Compound  Symmetry  System  Functional  Remark  Result
bare w-ZnO(10-10)  -  ordered monolayer of the sulfonic acid C8H18O3S (R-SO3H → RSO3* + H*, R = octyl, H* on a surface anion), molecular coverage 2.39 nm⁻², 2 per periodic cell  r²SCAN+rVV10 on rev-vdW-DF2 geometries  this kind of calculation missed its lab check; such changes were mostly too negative  WF shift vs. uncoated substrate (flat-band vacuum-level step) 0.32 eV
AlN(11-20) (clean surface)  -  reaction Si2H6(g) → SiH3* + SiH3* (dissociative adsorption; SiH3 goes to the N atom and SiH3 to the Al atom) at two bonded surface atoms (bare Al and bare N), simulation box cross-sectional area: 1.07 nm2  r²SCAN+rVV10  -  Δμz per cell at the TS relative to the surface before reaction (z along the outward normal) -0.08 e Å; Δμz (outward), adsorbed-product state minus pre-step surface -0.01 e Å
alpha-quartz silica  -  substitutional As on the Si site complexed with substitutional Al on the Si site (As_Si–Al_Si), total magnetic moment 0 μB for q = 0 and 1 μB for q = -1  HISS + one-dimensional multiphonon theory with HSE06 coupling  one charge is never the lowest (negative U); near or past the s-wave limit, so it only shows fast capture; such values missed their lab check badly, and real capture can be far faster  σn (direct multiphonon, 300 K, q = 0) 1.4e-13 cm²
gas-phase ion-pair formation e⁻ + GeH3(OtBu) → GeH2(OtBu)⁺ + H⁻ + e⁻  -  -  CCSD(T)//ωB97X-D3(BJ)  not checked against measurements  0 K thermochemical limit for the reaction 9.75 eV
HfO2  -  recoiling Hf atom, monoclinic baddeleyite structure, axes a < b < c, β = 99°, bonded to 7 O, 192-atom cell at 0 K, kicked along [0.39 -0.19 -1], 57° from pointing at a bonded neighbour, on a line that passes 1.2 Å from the O atom 3.5 Å ahead  r²SCAN molecular dynamics  -  max. PKA displacement (E_PKA = 35.7 eV) 3.47 Å; max. PKA displacement (E_PKA = 39.1 eV) 3.65 Å; max. PKA displacement (E_PKA = 46.9 eV) 4.37 Å; max. PKA displacement (E_PKA = 51.4 eV) 5.70 Å
dinickel silicide  Pnma  solute Ir atoms, chemical potentials bounded by the elemental phases or spontaneous vacancy formation, competing compounds not considered  DFT (r2SCAN)  this method missed its lab check  Q (V_Ni mechanism, equilibrium, Ni-rich, from the most stable site) 2.42 eV; equilibrium activation energy Q for diffusion via Ni vacancies in the Si-rich limit, measured from its lowest-energy site 1.63 eV
Ge4SeS3  P-1  As on Se's site, an ordered alloy  r²SCAN+rVV10 with HSE06 band edges  this method missed its lab check  most positive stable charge 0.00 e; lowest stable defect charge state -1 e
a free-standing (-111) film of 6 cation layers cut from monoclinic (P21/c) HfO2  -  with 2 H2O taken up on each face, doped with 1 La for Hf and 1 interstitial H per 44 Å² cell, dopants in the second cation layer  one-shot HSE06 on r²SCAN+rVV10 orbitals and geometries  the same calculation in r2SCAN+rVV10 missed its lab check  E_seg(La) relative to mid-slab sites (negative if the segregated site is preferred) -0.113 eV per La
TiN(001)/m-ZrO2(010)/TiN(001) (+5.5 O/nm²)  -  N atom (bonded to 1 B at 1.44 Å and 5 Ti at 2.12 to 2.43 Å; bonded to the added B; in the electrode's outer plane) at interstitial B (1.2 Å outside the electrode's outer plane) in a stack  r²SCAN ΔSCF  atoms' shifts narrowly missed their lab check; one small model of the interface; includes a wider rearrangement of the stack  ΔBE (N 1s, same atom, with defect minus without) 0.85 eV
borosilicate glass with four B to 15 Si (modelled as Si30B8O72)  -  one CO2 molecule, at one cell's bottleneck, in a ring of 6 Si, 1 B and 7 O atoms, centred 1.88 Å from the nearest atom of the undisturbed glass, closest contact C to O 2.43 Å, at the transition state  r²SCAN+rVV10  the glass is a bond-switching model  harmonic wavenumber ν̃ of the 7th highest guest mode in a rigid glass matrix 190 1/cm; harmonic wavenumber ν̃ of the 8th highest guest mode in a rigid glass matrix 150 1/cm
the reaction RuH2(PF3)* → RuH2* + PF3* on Al/Ru-terminated RuAl(110)  -  -  r²SCAN+rVV10//rev-vdW-DF2  this method puts whole depositions too far uphill; a ligand is bound by another atom than usual; the energy of spin polarization is rev-vdW-DF2's; the slab's lower magnetic state isn't used  ΔE_rxn (species adsorbed separately) 0.06 eV
glassy Ta3N5  -  one Ar atom  transition-state theory on rev-vdW-DF2 on r²SCAN+rVV10 geometries  not checked against measurements; a learned potential made the glass; uncertain by an order of magnitude or more; a real film may be far more permeable; in some cells a lower path may be missing, or what the saddle joins is unconfirmed, or the barrier is only a lower bound for its path  median log10 gas permeability over 5 cells (mol·m⁻¹·s⁻¹·Pa⁻¹, dilute limit, 25 °C) -108.4; median log10 gas permeability over 5 cells (mol·m⁻¹·s⁻¹·Pa⁻¹, dilute limit, 200 °C) -73.7; median log10 gas permeability over 5 cells (mol·m⁻¹·s⁻¹·Pa⁻¹, dilute limit, 400 °C) -56.1
Ga dangling bond with three N back-bonds plus an added O atom near the interface between Al2O3 and Al0.25Ga0.75N(0001)  -  Ga-face Al0.25Ga0.75N(0001)/Al2O3, interface no. 1, 0.8 Å on the Al0.25Ga0.75N side  DFT (r2SCAN)  one site in one model; a lower structure may be missing; the passivant also bonds to other atoms; the same calculation in HSE06 missed its lab check  ε(+1/0) − E_VBM, Al0.25Ga0.75N 0.08 eV; ε(0/-1) − E_VBM, Al0.25Ga0.75N 0.53 eV
reaction NiCp(NO)* → Ni(cyclo[CCHCHCHCH])(NO)* + H* on Si-terminated NiSi2(111) precovered with 15.6 Ni per nm²  -  slab area 1.15 × 10⁻¹⁴ cm² per cell  rev-vdW-DF2  this method missed its lab check on clean surfaces' barriers  forward barrier Ea,fwd, referenced to the adsorbed reactant 0.71 eV; apparent activation barrier, referenced to the gas-phase reactant -1.88 eV
platinum  Fm-3m  freestanding (111) thin film (t = 0.68 nm), thickness: 3 atomic layers, top-side adsorbate: ordered O at 7.5 atoms/nm², temperature: 300 K, transport direction: [10-1], partitioning: atomic-sphere projection  DFT (PBEsol)  -  fraction of the ballistic conductance carried by the adsorbed O atoms 2.5 %; ballistic conductance projected onto layer 1 from the top, normalized to the total 21.9 %; ballistic conductance projected onto layer 2 from the top, normalized to the total 41.7 %; ballistic conductance projected onto layer 3 from the top, normalized to the total 33.8 %
GaP(110) (clean surface)  -  reaction Ga(C2H5)3(g) → Ga(C2H5)2* + C2H5* (dissociative adsorption; Ga(C2H5)2 goes to the P atom and C2H5 to the Ga atom) at two bonded surface atoms (bare Ga and bare P), simulation box cross-sectional area: 1.25 nm2  r²SCAN+rVV10  not checked against measurements  E_ads before reaction (negative = bound) -1.51 eV; reaction energy relative to the separated reactants -1.80 eV
non-crystalline Ga2O3  -  O atom (bonded to 2 Ga at 1.82 to 1.84 Å), melt-quench model no. 6, without defects  DFT (r2SCAN)  such values missed their lab check; a learned potential made the glass; the sign means little, as η is near 1  C_Q (e²qQ/h) of ¹⁷O -5.48 MHz; electric field gradient asymmetry parameter 0.91
otherwise H-covered 4H-SiC(0001)  -  reaction PH3(g) → PH2* + H* (dissociative adsorption) at two neighbouring top atoms (bare Si and bare Si), 0.98 nm² cell  rev-vdW-DF2//r²SCAN+rVV10  r2SCAN+rVV10 missed its lab check on barriers; a spin crossing wasn't calculated; its electronic state is in doubt  energy of the transition state above the separated reactants -1.08 eV
aqueous [Bi(C2H4NO2)2(H2O)3]⁺  -  roughly pentagonal bipyramidal, singlet, ligand bound by 2 amine N and 2 carboxyl O; ligand, in any protonation state: glycinate  B3LYP-D4/C-PCM with no outer waters  -  shortest bismuth–carboxyl oxygen bond length 2.265 Å; longest Bi–O(carboxyl) bond length 2.302 Å; r_min(Bi–N_amine) 2.443 Å; maximum Bi–N_amine distance 2.505 Å; shortest Bi–O(water) distance 2.683 Å; longest Bi–O(aqua) distance 2.769 Å
antipolar orthorhombic (Pbca) HfO2 with Sc on 3.12% of the cation sites and H on 1.56% of the anion sites  -  stress-free, one quasi-random Hf31ScO63H cell  r²SCAN+rVV10  -  effective coordination number of hydrogen 3.0; mean H bond length 2.177 Å
bixbyite indium oxide  Ia-3  substitutional Ti on the In site complexed with substitutional C on the O site (Ti_In–C_O), charge +2, C1 symmetry, local vibrational mode: the highest of 2, mainly a stretch of O-C  DFT (r2SCAN)  its lab check passed, but had no case like this  harmonic isotopic shift Δν relative to ¹²C on ¹³C labeling of the defect's C atom -23.3 1/cm; harmonic wavenumber shift Δν for ¹⁸O-for-¹⁶O substitution at one oxygen atom 1.39 Å from the defect's carbon -23.0 1/cm
Ti(CH3)Cl3* → Ti(CH3)Cl2* + Cl* on the Al-terminated Al3Ti(110) surface with 3.6 CH3CH(CH2)CH3/nm² preadsorbed  -  slab area 1.4 × 10⁻¹⁴ cm² per cell  optB88-vdW//rev-vdW-DF2  the same calculation in rev-vdW-DF2 missed its lab check on clean surfaces' barriers; the barrier may be too high, as the path starts above the reactants' lowest state; DFT didn't follow the whole path  forward barrier Ea,fwd, referenced to the adsorbed reactant 1.08 eV; apparent activation barrier, referenced to the gas-phase reactant 0.30 eV
amorphous In-Ga-Zn-O (In:Ga:Zn = 3:2:1)  -  O atom (bonded to 3 In and 1 Ga; 3.30 Å from the defect) at an O vacancy with two H 2.1 and 4.1 Å away (charge +2; as one H on metal and a hydroxyl; the missing O was bonded to 1 In and 2 Ga; the metals nearest to the vacant site are Ga at 2.4 Å, In at 2.5 Å, Ga at 2.6 Å, In at 3.2 Å and In at 3.3 Å)  DFT (r2SCAN)  such values missed their lab check; a learned potential made the glass  C_Q (e²qQ/h) of ¹⁷O -2.44 MHz; electric field gradient asymmetry parameter 0.56
H interstitial near the Al2O3/4H-SiC(0001) interface  -  d = 5.1 Å into 4H-SiC, interface 2, 4H-SiC (000-1) (C face)/Al2O3, q = +1: bonded to 1 C + 1 Si, q = -1: bonded to 3 Si  TASK  one site in one model; the same calculation in HSE06 missed its lab check  disproportionation energy U_eff for 2 D^q → D^(q+1) + D^(q−1), q = 0 -1.29 eV